{"compound": "La-doped polar orthorhombic (Pca2_1) Hf0.5Zr0.5O2 with La on 6.25% of cation sites, compensating vacancies on 1.56% and uncompensated vacancies on 3.12% of the O sites", "system": "stress-free, one Hf15Zr15La2O61 SQS, homogeneous ferroelectric reversal, oxygen shifting across the cation planes via the Pbcm phase", "method": "LDA", "remark": "not checked against measurements", "polarization reversal barrier [meV per formula unit]": 119.5, "energy of the polarization-reversed state with respect to the starting state, for a fixed dopant arrangement [meV per formula unit]": 9.2, "spontaneous polarisation along c, taken as half the switched charge [μC cm⁻²]": 63.2}
{"compound": "second transition state of the wet acid etch step breaking the Si-N bond of the silicon nitride cluster SiF3-NHSiF3 with H3O⁺ in water", "system": "3 further explicit waters, etchant at 1 mol/L, associative path; at this point: H transfer", "method": "B3LYP-D4/C-PCM", "distance between the central Si and the leaving N [Å]": 1.729, "modulus of the imaginary frequency ωi [cm^-1]": 208}
{"compound": "α-cristobalite SiO2(101) with 4.9 single silanols per nm²", "system": "band of the Si-O stretch of OH bonded to Si (mixed with the bend of OH bonded to Si; motion of the slab's own bonds; 6 modes per cell) at the reacting site before the step Mo(CO)6 → Mo(CO)5* + CO, 1.6 nm² cell", "method": "r2SCAN+rVV10", "mean bond distance of the stretching bonds [Å]": 1.630, "Cartesian interatomic force constant along the bond [eV/Å²]": 26.3, "contrib. of named motion to band [%]": 55}
{"compound": "reaction Si2H6* → SiH3SiH2* + H* on Si-terminated NiSi2(111) precovered with 5.2 CH2CHCH2 per nm²", "system": "supercell area of 1.15 nm²", "method": "harmonic transition-state theory on RPBE//rev-vdW-DF2", "remark": "the layer has a lower arrangement that the search missed; the surface itself rearranges; counts from the reactant's rearranged layer; the search may have missed a lower arrangement of the layer", "base-10 logarithm of the reaction probability per incident gas molecule at 300 °C, if not blocked by the layer": -22.0}